Calculated properties

TiNbS4 (space group P2/m)
functional: r2SCAN+D3(BJ)
density ρ: 3.903 g/cc
mean nearest-neighbor separation: 2.431 angstrom
average distance from Ti to its 6 nearest neighbors: 2.427 angstrom
average distance from Nb to its 6 nearest neighbors: 2.460 angstrom